Calculated properties

1. bare RuAl (110) substrate, surface Ru atom (bonded to 6 Al and 4 Ru, and to S of the adsorbate; 0.1 Å above the adsorbate-free surface's top heavy atom) beside reacted MeSH (split into CH3S (on Ru) and H (on Ru)), at a coverage of 1.00/nm²: r2SCAN+rVV10 (remark: other products may be lower) length of the shortest ruthenium–aluminum bond 2.57 Å, longest Ru–Al bond length 2.71 Å, shortest Ru–Ru bond 2.95 Å, largest bonded Ru–Ru distance 3.09 Å, substrate–adsorbate bond distance d(Ru–S) 2.29 Å